First-principles data

Y7C2Sb3 (Cmmm, orthorhombic); r2SCAN; average Bader volume per Y atom: 17.4 Å³; average Bader volume per C atom: 18.5 Å³; average Bader volume per Sb atom: 43.6 Å³
NbV2Se2S4 (P3m1, trigonal); r2SCAN+rVV10; average Bader volume per Nb atom: 13.2 Å³; average Bader volume per V atom: 9.2 Å³; average Bader volume per Se atom: 25.7 Å³; average Bader volume per S atom: 23.9 Å³
Co2NiPd6 (C2/m, monoclinic); r2SCAN; average Bader volume per Co atom: 10.8 Å³; average Bader volume per Ni atom: 10.9 Å³; average Bader volume per Pd atom: 15.3 Å³
La4RuCd (F-43m, cubic); r2SCAN; average Bader volume per La atom: 28.9 Å³; average Bader volume per Ru atom: 29.6 Å³; average Bader volume per Cd atom: 33.3 Å³
Sn(SCN)F (Pnma, orthorhombic); r2SCAN+rVV10; average Bader volume per Sn atom: 23.1 Å³; average Bader volume per C atom: 11.4 Å³; average Bader volume per N atom: 19.6 Å³; average Bader volume per S atom: 27.7 Å³; average Bader volume per F atom: 13.6 Å³
YAgAu (Cmcm, orthorhombic); r2SCAN; average Bader volume per Y atom: 14.8 Å³; average Bader volume per Ag atom: 21.9 Å³; average Bader volume per Au atom: 26.4 Å³
Ni3Rh3Ga (R-3); r2SCAN; average Bader volume per Ni atom: 10.8 Å³; average Bader volume per Rh atom: 14.7 Å³; average Bader volume per Ga atom: 11.2 Å³
Ba5Sr7 (Pmm2, orthorhombic); r2SCAN; average Bader volume per Ba atom: 57.6 Å³; average Bader volume per Sr atom: 62.4 Å³
natisite-type Na2TiGeO5; r2SCAN; average Bader volume per Na atom: 8.2 Å³; average Bader volume per Ti atom: 7.8 Å³; average Bader volume per Ge atom: 7.8 Å³; average Bader volume per O atom: 16.3 Å³
Cs4Mg3H10 (Cmce, orthorhombic); r2SCAN; average Bader volume per Cs atom: 37.5 Å³; average Bader volume per Mg atom: 6.0 Å³; average Bader volume per H atom: 14.6 Å³
PtI4 (Pbca, orthorhombic); r2SCAN+rVV10; average Bader volume per Pt atom: 18.9 Å³; average Bader volume per I atom: 38.9 Å³
Rb2AlPu3O12 (C2/m); r2SCAN+U; average Bader volume per Rb atom: 30.2 Å³; average Bader volume per Al atom: 3.2 Å³; average Bader volume per Pu atom: 13.6 Å³; average Bader volume per O atom: 15.8 Å³
Ba3Pd2As3 (Cmcm, orthorhombic); r2SCAN+rVV10; average Bader volume per Ba atom: 27.1 Å³; average Bader volume per Pd atom: 24.0 Å³; average Bader volume per As atom: 29.1 Å³
Ba2Ga5Ge3 (Ibam); r2SCAN; average Bader volume per Ba atom: 26.1 Å³; average Bader volume per Ga atom: 20.4 Å³; average Bader volume per Ge atom: 24.8 Å³
Ag5In2Ga2 (C2/m); r2SCAN; average Bader volume per Ag atom: 19.2 Å³; average Bader volume per In atom: 21.3 Å³; average Bader volume per Ga atom: 16.9 Å³
Sr7Ir4O19 (P-1, triclinic); r2SCAN; average Bader volume per Sr atom: 15.8 Å³; average Bader volume per Ir atom: 10.5 Å³; average Bader volume per O atom: 12.6 Å³